At the rev-vdW-DF2//r2SCAN+rVV10 level, the reaction O-H* + SiH4 → O-SiH3* + H2 (first ligand exchange) on SiO₂(101) surface (α-cristobalite) bearing 4.9 OH/nm² as single silanols (in-plane supercell area 1.63 nm²) (remark: not checked against measurements) shows an adsorption energy prior to reaction, negative for binding of -0.20 eV, a reaction energy ΔE, separated reactants → separated products of -0.83 eV, a reaction energy ΔE, separated reactants → adsorbed products (before desorption) of -0.89 eV and an E_des of the gaseous product of 0.06 eV.
According to DFT-r2SCAN, an O vacancy (charge +1; the missing O was bonded to 1 Ga and 3 Zn; nearest metals Zn at 1.6 Å, Zn at 1.7 Å, Zn at 2.4 Å, Ga at 3.1 Å and Ga at 3.3 Å) in non-crystalline Ga-Zn oxide of metal composition Ga:Zn = 1:1 (remark: not checked against measurements; a learned potential made the glass; this form is never the stable one in HSE06) has a square root of the second central moment of the full EPR spectrum due to In, Ga and H hyperfine interactions of 2.7 mT, a standard deviation of the full EPR spectrum due to In, Ga and H hyperfine splittings excluding the largest-contributing nucleus of 1.8 mT and a participation ratio P of the spin distribution (~160-atom cell, whole cell = 1) of 0.049.
According to DFT-HSE06, interstitial Mo inside the layer in free-standing monolayer MoS2 (2H) under 2% biaxial compression (remark: the same atoms are lower as another defect; not checked against measurements) has a binding energy of the free neutral atom to the sheet (positive if bound) of 0.10 eV.
According to non-spin-polarized r2SCAN+rVV10//rev-vdW-DF2, splitting of SiClF₃* into SiClF₂* and F* on the IrSi(011) facet (remark: the same calculation in rev-vdW-DF2 missed its lab check; these minima needn't be the lowest) has a forward barrier height from the neighboring reactant-side minimum to the saddle point of 0.569 eV and a reverse barrier from the local minimum just after the transition state of 2.126 eV.
According to B2GP-PLYP-D3(BJ)//ωB97X-D3(BJ), the gas-phase dissociative ionization e⁻ + GaMe(NEt2) → GaMe⁺ + NEt2 + 2 e⁻ (remark: not checked against measurements) has a thermodynamic threshold (T = 0 K) of 9.37 eV.
According to ωB97M(2)//PBE0-D3(BJ), the gas-phase reaction BBr3(C2H4) → BBr3 + C2H4 (remark: this method missed its lab check; a ligand is only loosely held) has a bond-breaking enthalpy at 298 K of 5.5 kJ/mol.
According to optB88-vdW//rev-vdW-DF2, the decomposition of chemisorbed or physisorbed CH₃N(CH)CH₂ to surface-bound CH₃N(CH)CH and H on Al/Rh-terminated RhAl(110) (remark: the same calculation in rev-vdW-DF2 missed its lab check) has a reaction barrier measured from the adsorbed reactant of 0.80 eV.
According to PBE0-D3(BJ) on r2SCAN+rVV10 geometries, one Ne atom in amorphous Si:H at 10 at.% H concentration (cell composition H₁₂Si₁₀₈) (remark: not checked against measurements; a learned potential made the glass; in some cells the top is approximate, as no saddle converged) has an activation energy for permeation, from the gas phase to the top of the easiest path through the glass (median of 5 cells) of 2.16 eV and an energy barrier for diffusion along the easiest path through the glass (highest point minus lowest-energy site, median of 5 supercells) of 1.81 eV.